{"compound": "TaPt7Si8 (tantalum platinum silicide)", "space_group": "Pm, no. 6", "method": "MACE-MPA-0 (machine-learned potential)", "modulus of rigidity (Hill average) [GPa]": 66.17, "Young's modulus E in the Hill approximation [GPa]": 177.8, "polycrystalline Poisson's ratio ν (Hill average)": 0.344, "polycrystalline longitudinal elastic wave velocity v_l [km s⁻¹]": 4.823, "transverse elastic wave velocity in the polycrystal [km s⁻¹]": 2.353, "Debye temperature (elastic) [K]": 316.4}
{"compound": "Cd2HgS3", "space_group": "Imm2", "system": "-2.25% biaxial strain in the (001) plane, other dimensions held", "method": "HSE06@PBE", "calculated smallest valence-to-conduction band gap at the same k-point [eV]": 1.529}
{"compound": "ThCr2Si2-type SrCo2P2", "space_group": "I4/mmm", "method": "GGA-PBE", "net spin moment [μB/atom]": 0.16}
{"compound": "PdTe2", "system": "sheet, -2% biaxial strain in its plane", "method": "GGA-PBEsol", "calculated smallest valence-to-conduction band gap at the same k-point [eV]": 1.307}
{"compound": "HgZn5S6 (mercury zinc sulfide)", "space_group": "P3m1, no. 156", "method": "LDA (VWN)", "calculated smallest valence-to-conduction band gap at the same k-point [eV]": 0.827}
{"compound": "ordered MoS0.5Se1.5", "space_group": "P3m1, no. 156", "system": "under biaxial strain of +1.5% in the (0001) plane", "method": "PBE+D3(BJ)", "calculated smallest valence-to-conduction band gap at the same k-point [eV]": 1.051}
{"compound": "FeCu3 intermetallic", "space_group": "P4/mmm, no. 123", "system": "under biaxial strain of -1.2% in the (001) plane", "method": "GGA-PBEsol", "unit cell dimension a [Å]": 3.490, "unit-cell edge length c [Å]": 3.734, "D_calc [g/cm3]": 8.998, "mean distance to the closest neighbouring atom [Å]": 2.468, "minimum first-shell coordination distance d_min of Fe [Å]": 2.468, "maximum distance from Fe to its first-shell neighbors [Å]": 2.556}
{"compound": "ordered Ge0.5Si0.5O2", "space_group": "P2, no. 3", "method": "HSE06@PBE", "calculated energy gap [eV]": 6.37}
{"compound": "dialuminum trisulfide", "space_group": "Cc, no. 9", "system": "under biaxial strain of -3% in the (001) plane", "method": "GGA-PBEsol", "hole effective mass (harmonic mean over directions) [m_0]": 1.311, "ΔE vs. the undeformed cell [meV/atom]": 9.938, "mean in-plane stress σ_∥ (positive = tensile) [GPa]": -2.699}
{"compound": "ordered In0.75Ga0.25P", "space_group": "P-43m, no. 215", "system": "-1.2% [110] uniaxial strain", "method": "PET-OMat-S (machine-learned potential)", "volume [A^3/atom]": 24.8}
{"compound": "LaYAl2O6 (lanthanum yttrium aluminum oxide)", "space_group": "I-42m, no. 121", "system": "+0.5% [001] uniaxial strain", "method": "GGA-PBEsol", "average transverse strain [%]": -0.153}
{"compound": "CdCr4O9 (cadmium chromium oxide)", "space_group": "P4/n, no. 85", "method": "PBE+U", "volume [A^3/atom]": 12.5}